At the LDA level, Ga replacing Al in cubic Cu<sub>3</sub>AlTe<sub>4</sub> in P-43m, no. 215 (1-in-4 replacement) (remark: doubtful: it includes the strain energy of another functional's geometry) shows a substitutional energy of 0.64 eV. According to AM05, Se replacing S (site 2 of 2) in monoclinic ordered Hf<sub>0.5</sub>Zr<sub>1.5</sub>S<sub>3</sub> in C2/m, no. 12 (1-in-18 replacement) (remark: doubtful: it includes the strain energy of another functional's geometry) has a substitutional energy of 0.59 eV. At the LDA level, As replacing Te in orthorhombic Ag<sub>2</sub>CdSiSe<sub>2</sub>Te<sub>2</sub> in Fmm2, no. 42 (1-in-8 replacement) (remark: doubtful: it includes the strain energy of another functional's geometry) shows a substitutional energy of 0.57 eV. At the r²SCAN level, Pt replacing Ru (5-fold site) in orthorhombic LaRu<sub>2</sub>Sb<sub>2</sub> in Cmme, no. 67 (1-in-12 replacement) shows a substitutional energy of -1.33 eV. At the r²SCAN+D3(BJ) level, B replacing N in hexagonal Zr<sub>2</sub>InN in P6<sub>3</sub>/mmc, no. 194 (1-in-8 replacement) shows a substitutional energy of 2.10 eV. At the PBEsol level, Ru replacing Fe in hexagonal CaFe<sub>6</sub>Ge<sub>6</sub> in P6/mmm, no. 191 (1-in-18 replacement) (remark: doubtful) shows a substitutional energy of -0.04 eV. According to MACE-MPA-0 (machine-learned potential), N replacing C (site 2 of 3) in triclinic HfTi<sub>3</sub>Mo<sub>4</sub>C<sub>8</sub> in P-1, no. 2 (1-in-24 replacement) has a substitutional energy of -1.64 eV. According to HSE06, Bi substituting for P in Ag3PSe4 in Pmn21 (1 in 4) (remark: doubtful: it includes the strain energy of another functional's geometry) has a substitutional energy of 0.77 eV.